Q: What does r2SCAN+rVV10 give for Si2TeS (space group P1) (temperature: 300)?
A: The lattice contribution to the c-axis thermal conductivity at 300 K from Boltzmann transport theory at the r2SCAN level is 0.94 W/m·K.

Q: What does r2SCAN give for Be11Zn2S12 (space group I-4m2, #119)?
A: The density is 2.74 g/cm3, the energy above the convex hull of competing phases is 57 meV per atom and the atomisation energy per atom is 4.30 eV atom⁻¹.

Q: What does r2SCAN give for a (001)-oriented BeMn2B surface (space group Amm2, #38)?
A: The E_surf is 2.05 J m⁻².

Q: What does HSE06 with spin-orbit coupling give for Li2HfNbIrPtGa2 (space group R3m)?
A: The HSE06+SOC band gap is 1.61 eV, the VBM spin splitting (HSE06) is 49 meV, the HSE06 k-linear spin-splitting coefficient at the VBM is 0.35 eV Å, the Rashba character of the spin texture around the valence band maximum in HSE06 is 0.00 %, the CBM spin splitting (HSE06) is 157 meV and the HSE06 VBM valley splitting is 0.000 meV.